compound & space group & system & functional & remark & result \\
\hline
solution equilibrium F^- + [FeF$_5$(H$_2$O)]^2- <=> [FeF$_6$]^3- + H$_2$O with water as the solvent & - & - & PBE0-D3(BJ)/SMD//B3LYP-D4 with 12 explicit outer waters & the same calculation in ωB97M-V/SMD missed its lab check; the method's mean absolute error on like measurements is 2.2 log units & log₁₀ K$_{bind}$ (25 °C) -2.6 \\
two-atom system of uncharged S and Ru in free space & - & lowest-energy state found, separate α and β spatial orbitals & scalar-relativistic r2SCAN & - & number of unpaired electrons (n$_α$ − n$_β$) at r = 0.7 Å 0.00; number of unpaired electrons (n$_α$ − n$_β$) at r = 0.8 Å 2; number of unpaired electrons (n$_α$ − n$_β$) at r = 0.9 Å 2; number of unpaired electrons (n$_α$ − n$_β$) at r = 1 Å 2; number of unpaired electrons (n$_α$ − n$_β$) at r = 1.1 Å 2; number of unpaired electrons (n$_α$ − n$_β$) at r = 1.2 Å 2 \\
hydroxylated (101) face of α-cristobalite SiO$_2$ with 4.9 OH nm⁻² present as single silanols & - & band of the Si-O stretch of OH bonded to Hf and Si (mixed with the motion of the slab's own bonds; one mode per cell) at the reacting site after the step O-HfCl3* + N2H4 → O-HfCl2(NHNH2)* + HCl (earlier: HfCl4 binds at O-H and loses Cl as HCl), 1.6 nm² per periodic cell & PBEsol & the product may have lower forms & mean length of the bonds involved in the stretch 1.679 Å \\
HfO$_2$:Yb (Pca2₁, 12.5% cation-site substitution, 3.12% of O sites vacant for charge balance) & - & stress-free, one Hf$_{28}$Yb$_4$O$_{62}$ SQS, homogeneous ferroelectric reversal along the tetragonal-mediated path & PBEsol & not checked against measurements & transition-state energy for polarization switching, relative to the initial polar state 36.3 meV per formula unit; energy of the switched state relative to the initial state, with the dopant sites unchanged 30.0 meV per formula unit; half of the polarisation reversal 2P_s along the c-axis 39.4 μC cm⁻² \\
diamond (carbon) & - & substitutional Mo & r2SCAN & - & shortest Mo–C separation, defect charge +2 1.80 Å; Mo off-site displacement, q = +2 0.54 Å; shortest Mo–C separation, defect charge +1 1.82 Å; Mo off-site displacement, q = +1 0.12 Å; shortest Mo–C separation, defect charge -1 1.84 Å; Mo off-site displacement, q = -1 0.00 Å \\
4H-silicon carbide & No. 186 & Mg substitutional on Si next to a N substitutional on C, 4H polytype, charge -1, Cs symmetry, local vibrational mode: the highest of 2, in a phonon gap & HSE06 at r2SCAN's lattice & its lab check passed, but had no case like this & harmonic frequency 725 cm^-1 \\
a-InGaZnO$_4$ at a low density of 5.53 g/cm³ & - & O atom (bonded to 3 In and 1 Ga; 3.80 Å from the defect) at interstitial H (charge +1; as a hydroxyl; nearest metals Zn at 2.4 Å, Ga at 2.5 Å, Ga at 2.5 Å, In at 2.6 Å and In at 3.0 Å) & LAK on r2SCAN geometries & such values missed their lab check; a learned potential made the glass & ¹⁷O C_Q 2.50 MHz \\
gaseous RhF6⁻ & - & anion of: rhodium hexafluoride & ωB97M-V//ωB97X-D3(BJ) & - & GS spin multiplicity 3 \\
clean Si(001)-2×1, strained by +1.5% in its plane & - & reaction Ge (second layer) + Si (top layer) → Ge (top layer) + Si (second layer) (direct exchange between the top two layers; the two bonded atoms swap places directly, with no adatom or vacancy to help), 2.44 nm² cell & r2SCAN+rVV10 & a bare dimer is flat rather than buckled in some state; on this stretched face a flat dimer may be lower & ΔZPE‡ -0.04 eV; zero-point vibrational energy (ZPVE) correction to the reaction energy 0.00 eV \\
a-TiO$_2$ (4.1 OH/nm²) & - & reaction O-H* + HfCp(NMe2)3 → O-Hf(C5H5)(NMe2)2* + HNMe2 (HfCp(NMe2)3 = (cyclopentadienyl)tris(dimethylamido)hafnium), in-plane cell area 1.46 nm² & r2SCAN+rVV10 & one patch of a glass that a learned potential made & length of the new Hf-O bond in the product 2.42 Å \\
amorphous Na2Si2O5 & - & reaction Si-O + H2O → Si-OH + H-O of one molecule with one Si-O bond, at one 1.67 Å bond picked for a low product, with the attacked Si bonded to 4 O, and the leaving O to 2 Si and 1 Na at angles of 92° and 150° to the bond, with the molecule beside it, before it reacts & r2SCAN+rVV10 & a learned potential made the glass; other bonds change too & net Bader charge of the silicon atom under attack 3.20 e; leaving O Bader charge -1.66 e; q$_{Bader}$(O of the molecule) -1.34 e; Bader charge on the transferred H atom 0.63 e \\
Pb-doped Sr$_2$TiO$_4$ (Ruddlesden-Popper phase, 1 Sr replaced per 4 formula units) & - & stress-free, space group Cm & PBEsol & not checked against measurements & lowest optical phonon frequency ω(Γ) for the 28-atom cell with no LO-TO correction 63 cm^-1; maximum optical phonon frequency at Γ (28-atom cell, LO–TO splitting neglected) 810 cm^-1 \\